{"compound": "tungsten molybdenum silicide W₃MoSi₈", "space_group": "Cmmm, #65", "system": "(010) face, 11.8 Å thick", "method": "PW91", "calculated band gap [eV]": 0.00}